First-principles data

Ta2NiOs3Rh2 in P-4m2 by r²SCAN → E_form -0.35 eV atom⁻¹
monoclinic Mg2CdZn2S5 in C2 by r²SCAN → B_0 67 GPa